First-principles data

MgNaO₄V (R3̄, no. 148) by NEVPT2 -> Ni²⁺ ³T_2 absorption band energy 1.11 eV, Ni²⁺ ³T_1(F) absorption band energy 1.88 eV, ligand-field excitation energy to the ³T_1(P) state of nickel(II) 3.46 eV
BaY2MgO5 (Immm) by NEVPT2 -> Ni²⁺ ³T_2 absorption band energy 1.08 eV, Ni²⁺ ³T_1(F) absorption band energy 2.11 eV, ligand-field excitation energy to the ³T_1(P) state of nickel(II) 3.67 eV